Task: estimate the SevenNet-l3i5 (machine-learned potential) result for In5Sn (C2/m) (remark: without LO-TO splitting).
Answer: ω_max(Γ) 80 cm-1

Task: estimate the HSE result for Rb2CdGeS4 (I-4) (remark: without LO-TO splitting).
Answer: ω_max(Γ) 387 cm-1

Q: What does GGA-PBEsol give for AlB2N3 (Imm2) (under 2 GPa pressure) (remark: without LO-TO splitting)?
A: The ω_max(Γ) is 951 cm-1.

Q: What does r2SCAN+D4 give for ordered Al0.8Ga0.2N (Immm) (-3.6% (001) biaxial strain, out-of-plane dimension fixed) (remark: without LO-TO splitting)?
A: The ω_max(Γ) is 858 cm-1.